{"formula": "Ta3MnS8", "sg": "R-3m, #166", "xc": "rVV10", "Poisson's ratio (Hill)": 0.282}
{"formula": "GeSi7C2", "sg": "R3m, #160", "xc": "GGA-PBEsol", "bulk elastic modulus [GPa]": 106}
{"formula": "CrAl2", "sg": "P6/mmm, #191", "xc": "PBEsol+DMFT", "calculated band-gap energy [eV]": 0.00}
{"formula": "AgGaPH", "sg": "P3m1", "xc": "HSE", "E_form [eV atom⁻¹]": 0.07}
{"formula": "Al5Ge3", "sg": "P1, #1", "xc": "r²SCAN", "remark": "doubtful: it relaxed to a cell whose proportions differ from the given one's by over 8%", "calculated band-gap energy [eV]": 0.00}
{"formula": "Ti2Pt3", "sg": "C2/m, #12", "xc": "r²SCAN", "E_form [eV atom⁻¹]": -0.98}
{"formula": "W4S3Se5", "sg": "P3m1, #156", "case": "(0001) plane strained biaxially by +2.4%", "xc": "rVV10", "remark": "without LO-TO splitting", "highest Γ-point phonon frequency [cm^-1]": 383}
{"formula": "Mg4S2SeTe", "sg": "P4mm", "xc": "PET-MAD-S 1.6 (machine-learned potential)", "lowest Γ-point phonon frequency excluding acoustic modes (imaginary reported as negative) [cm^-1]": 59.64}